Crystal & Symmetry & Method & Result \\
\hline
Co1 Rh3 Zr4 & Pm & r2SCAN & Fermi-level density of states 0.49 per eV per atom \\
Co2 Fe1 Ir1 & P4/mmm & r2SCAN & compression modulus 228 GPa \\
Ca2 Ge3 Pt4 Ta1 & P-4m2 & r2SCAN & unscreened plasma energy of the conduction electrons 2.54 eV; lowest principal unscreened plasma frequency 2.31 eV; energy of the lowest plasmon mode 15.39 eV; solar energy absorption of an opaque layer 50 %; daylight transmission at 10 nm thickness 27 %; hyperbolic spectral bandwidth Δ(ħω) 0.00 eV \\
ThGe & Fm-3m & r2SCAN & real part of the relative permittivity at 633 nm 4.6; ε2 at 633 nm 13 \\